gaseous Cr(CO)4 by ωB97M-V//PBE0-D3(BJ) → energy of the quintet relative to the singlet 30.6 kJ/mol